Crystal, System, Theory, Remark, "log10 of the site-normalized backward rate constant in s⁻¹ at unit coverages, 300 °C"
dissociation of adsorbed N2H4 into 2 adsorbed NH2 on Mo(321) at a Cp precoverage of 2.4 nm⁻², 1.67 nm² cell, harmonic transition-state theory on rev-vdW-DF2, this method missed its lab check on clean surfaces' barriers; the layer rearranges into a lower form than its reference; the layer has a lower arrangement that the search missed, -18.4
the reaction Ru(EtCp)(dmpd)* → Ru(cyclo[C(CH2CH2)CHCHCHCH])(dmpd)* + H* on Ru(10-11), "dmpd: 2,4-dimethylpentadienyl", harmonic transition-state theory on r2SCAN+rVV10//rev-vdW-DF2, "the same calculation in rev-vdW-DF2 missed its lab check on barriers; an adsorbate's ring lies on the surface, and has nearly left its metal", -27.3